First-principles data

C substituting for Si at the coincidence interface of tetragonal MoSi2(110) with two sheets of graphene (one solute atom per 0.71 nm², matched at 4:13 surface cells, rotated by 13.9°, graphene strained by 2.1% and 1.8%) was studied in RPBE+D4 (remark: not checked against measurements; an idealized interface, with no sites tried inside the graphene), where its minimum segregation energy over all sites, relative to a substitutional site in bulk MoSi<sub>2</sub> (negative if bound) equals -1.47 eV.
Sb substituting for Si at the coincidence interface of tetragonal MoSi2(110) with Ta-terminated WC-type TaN(0001) (substituting for Si 3.4 Å from the interface plane, one solute atom per 0.71 nm², matched at 4:9 surface cells, rotated by 0.1°, TaN strained by 2.8% and 2.5%) was studied in r2SCAN (remark: not checked against measurements; an idealized interface, with no sites tried inside the TaN), where its E<sub>seg</sub> relative to a substitutional site in bulk MoSi<sub>2</sub> (negative if bound) equals -0.13 eV.
substitutional Al on an Mo site at the coincidence interface between tetragonal MoSi<sub>2</sub>(110) and Si-terminated cubic 3C-SiC(111) (solute in place of Mo, 1.4 Å away from the interface plane, areal density one solute per 0.71 nm², 4:9 cell matching, rotation angle 0.1°, SiC in-plane strains of -2% and -2.3%) was studied in r2SCAN (remark: not checked against measurements; an idealized interface, with no sites tried inside the SiC), where its E<sub>seg</sub> relative to a substitutional site in bulk MoSi<sub>2</sub> (negative if bound) equals -1.12 eV.
Zn_Mo at the (112)[1-10] symmetric tilt grain boundary in C11b MoSi<sub>2</sub> (A = 0.82 nm² per solute) was studied in r2SCAN (remark: not checked against measurements), where its minimum segregation energy over all sites, relative to a substitutional site in bulk MoSi<sub>2</sub> (negative if bound) equals -0.85 eV.
Within PBEsol, As substituting for Si at the coincidence interface of tetragonal MoSi2(110) with N-terminated wurtzite AlN(000-1) (one solute atom per 0.71 nm², matched at 4:9 surface cells, rotated by 0.1°, AlN strained by -2.8% and -3.1%) (remark: not checked against measurements; an idealized interface, with no sites tried inside the AlN) is found to have a minimum segregation energy over all sites, relative to a substitutional site in bulk MoSi<sub>2</sub> (negative if bound) of -0.47 eV.